We ran MACE-MPA-0 (machine-learned potential) on RhAs2 in P21/c and found that its ΔE_f is -0.5 eV/atom.

We ran DFT-r2SCAN on a 2D sheet of Sn3Se4 and found that its unit-cell edge length a is 4.045 Å and its thickness d from the bottommost to the topmost atom is 10.26 Å.